Calculated properties

Task: estimate the GGA-PBEsol result for filled skutterudite Ru$_4$CeP$_{12}$.
Answer: calculated bandgap 0.15 eV
In the lab, it shows an optical gap of 0.2 eV (filled skutterudite, optical).

Task: estimate the revTPSS result for VCl$_3$ in #148 (remark: it relaxed far from the starting structure).
Answer: total magnetic moment per atom 0.50 μB per atom